Crystal, Space group, System, Theory, Result
Cu₄PdLa, R3m, 6 GPa, DFT (PBEsol), mean atomic volume 15 Å3/atom
Zr₂HfSe₆, C2/m, -, PBE+D3(BJ), a 19.36 Å; unit cell dimension b 3.739 Å; lattice constant c 6.049 Å; ρ 6.331 g/cm³; average nearest-neighbor distance 2.674 Å; conventional unit-cell parameter β 90.07 degrees
AlRu₂Mn, I4/mmm, (001)-plane biaxial strain: -1%, r2SCAN+rVV10, "near-Fermi-level density of states (DOS, window half-width ≈ 0.4 eV) 0.428 states/eV per atom; highest spin moment of any atom 2.826 Bohr magnetons"
CoZn, P-6m2, -, DFT (PBE), mean atomic volume 12 Å3/atom